When a Sc atom (in C10H10O3Sc; bonded to 6 C, and to 2 O of the surface) of the adsorbed product of the step O-Sc(C5H5)2* + O3 → O-Sc(C5H5)(C5H5O3)* (earlier: ScCp3 binds at O-H and loses Cp as CpH) on α-cristobalite SiO2(101) slab with single (Q3) silanols at a coverage of 4.9 nm⁻² (coverage 0.61 per nm²) is calculated with PBEsol ΔSCF on r2SCAN+rVV10 geometries (remark: its lab check passed, but had no case like this; its calibration, in a metal, may not carry over; the product may have lower forms; less sure for a transition metal in a compound), the core-level Sc 2p3/2 binding energy (from the vacuum level of the adsorbate-free surface, calibrated to one measured line) is 405.65 eV.